Calculated properties

With HSE, we obtain for Ti_i diffusion in BN (zinc-blende, q = +2) (remark: this method missed its lab check) a migration barrier (in all three dimensions) of 1.06 eV.

Calculations on the (101) surface of ZnBeTe2 (space group I-42d) (ending in half a plane of Te over Zn, from the bulk band edges) with r2SCAN+rVV10 yield an electron affinity of 3.54 eV.

Calculations on S migration by the interstitial mechanism in Y2O3 (space group Ia-3) (bixbyite, charge -2) with r²SCAN (remark: In r2SCAN a form with the displaced host atom further from the guest, or the host further rearranged, lies up to 1.1 eV below the lowest compact form) yield a migration barrier (in all three dimensions) of 1.69 eV.

With DD-RSH-CAM, we obtain for interstitial H in Cu2SiS3 (space group Cmc21) a transition level above valence band (+1/-1) of 1.33 eV and a transition level below conduction band (+1/-1) of 1.68 eV.

With r²SCAN, we obtain for the (010) Ca3InN3 surface (space group Cmcm, no. 63) (top layer In, then Ca2N3) a surface energy of 0.73 J/m2.

With r²SCAN, we obtain for the (100) CaGaN surface (space group P4/nmm, no. 129) (top layer CaGaN, then CaGaN) a surface energy of 1.21 J/m2.

Calculations on the (10-10) surface of NaNd3GeS7 (space group P63) (ending in S over S and Nd) with r²SCAN (remark: 4f levels left out) yield a filled surface states above valence top of 0.39 eV and a tensile surface stress averaged over directions of 0.9 N/m.

Calculations on Tb_Mg in Mg2AsN3 (space group Cmc2_1, no. 36) (equilibrated with the crystal's decomposition phases) with r2SCAN with HSE06 band edges yield a formation energy with Fermi level in mid gap of 1.35 eV.